| Crystal | System | Functional | Remark | Electron energy at the peak of the ionization cross section [eV] |
|---|---|---|---|---|
| gaseous SeO2Br2 | name: dibromodioxoselenium | binary-encounter-Bethe (BEB) theory on G0W0 levels//ωB97X-D3(BJ) | not checked against measurements | 76 |
| gaseous SiH3(CF3) | name: (trifluoromethyl)silane | binary-encounter-Bethe (BEB) theory on G0W0 levels//ωB97X-D3(BJ) | not checked against measurements | 94 |
| gaseous InF3(NHMe2) | name: (dimethylamine)trifluoroindium | binary-encounter-Bethe (BEB) theory on G0W0 levels//ωB97X-D3(BJ) | not checked against measurements | 98 |
| gaseous CH2Br | name: bromomethyl radical | binary-encounter-Bethe (BEB) theory on G0W0 levels//ωB97X-D3(BJ) | not checked against measurements | 65 |
| gaseous B2Br4 | name: diboron tetrabromide | binary-encounter-Bethe (BEB) theory on G0W0 levels//ωB97X-D3(BJ) | not checked against measurements | 62 |
| gaseous BH(OMe)2 | name: dimethoxyborane | binary-encounter-Bethe (BEB) theory on G0W0 levels//ωB97X-D3(BJ) | not checked against measurements | 83 |
| gaseous PS | name: phosphorus monosulfide | binary-encounter-Bethe (BEB) theory on G0W0 levels//ωB97X-D3(BJ) | not checked against measurements | 57 |
| gaseous InCl2(NEtMe) | name: dichloro(ethylmethylamido)indium | binary-encounter-Bethe (BEB) theory on G0W0 levels//ωB97X-D3(BJ) | not checked against measurements | 74 |
| gaseous BHI | name: hydridoiodoboron | binary-encounter-Bethe (BEB) theory on G0W0 levels//ωB97X-D3(BJ) | not checked against measurements | 56 |
| gaseous SeO2Cl2 | name: dichlorodioxoselenium | binary-encounter-Bethe (BEB) theory on G0W0 levels//ωB97X-D3(BJ) | not checked against measurements | 81 |
| gaseous MgCl(NHtBu) | name: (tert-butylamido)chloromagnesium | binary-encounter-Bethe (BEB) theory on G0W0 levels//ωB97X-D3(BJ) | not checked against measurements | 70 |
| gaseous SiH2Me2 | name: dimethylsilane | binary-encounter-Bethe (BEB) theory on G0W0 levels//ωB97X-D3(BJ) | not checked against measurements | 67 |
| gaseous InBr3(PMe3) | name: tribromo(trimethylphosphine)indium | binary-encounter-Bethe (BEB) theory on G0W0 levels//ωB97X-D3(BJ) | not checked against measurements | 65 |
| gaseous InHBr2 | name: dibromohydridoindium | binary-encounter-Bethe (BEB) theory on G0W0 levels//ωB97X-D3(BJ) | not checked against measurements | 64 |
| gaseous SiH(NH2)2 | name: diamidohydridosilicon | binary-encounter-Bethe (BEB) theory on G0W0 levels//ωB97X-D3(BJ) | not checked against measurements | 68 |
| gaseous n-C3F7 | name: heptafluoropropyl radical | binary-encounter-Bethe (BEB) theory on G0W0 levels//ωB97X-D3(BJ) | not checked against measurements | 118 |